When Sr2OPo [#129] is calculated with r2SCAN, the theoretical smallest valence-to-conduction band gap at the same k-point is 2.256 eV.

When zinc-blende BeTe (-0.5% uniaxial strain parallel to [001]) is calculated with vdW-DF3-opt2, the theoretical smallest valence-to-conduction band gap at the same k-point is 3.677 eV. Experiment gives unstrained BeTe (F-43m) a smallest direct gap of 4.2 eV.